First-principles data

Formula	Space group	System	Method	Remark	Result
Fe4V3	#139	under biaxial strain of -2% in the (001) plane	PBEsol	doubtful	density of states within about 0.2 eV of the Fermi level 0.632 states/eV per atom; spin polarisation near the Fermi level 9.96 %; largest spin moment on one atom 1.972 μB; energy relative to the unstrained cell 10.91 meV/atom; mean in-plane stress, positive in tension -7.652 GPa
B4Mn3Mo	#6	-	PBEsol	-	magnetic moment 0.70 μB/atom
FeMnNi2Pt2	#3	-	PBEsol	-	density of states within about 0.4 eV of the Fermi level 1.321 states/eV per atom; largest spin moment on one atom 2.910 μB
Co2Fe6MnNi	#107	I4mm configuration, 71% heteroatomic pairs	PET-OMat-S (machine-learned potential)	-	bulk modulus 173 GPa
Fe5MnNiPt	#38	-	PBEsol	-	volume 11.9 Å³/atom
Ba2CuPt3Sn4	#115	-	PET-OMat-S (machine-learned potential)	-	formation energy -0.67 eV/atom
chromium pentafluoride	#12	using the MoF5 cell parameters	HSE06+D3(BJ)	-	theoretical band gap 2.97 eV
As4CaSr2Tl2	#12	-	PET-MAD-S 1.6 (machine-learned potential)	-	shear modulus (Hill average) 17.77 GPa; Young's modulus (Hill average) 46.68 GPa; Poisson's ratio (Hill average) 0.313; longitudinal speed of sound in a polycrystal 3.259 km/s; transverse speed of sound in a polycrystal 1.699 km/s; elastic Debye temperature 187.1 K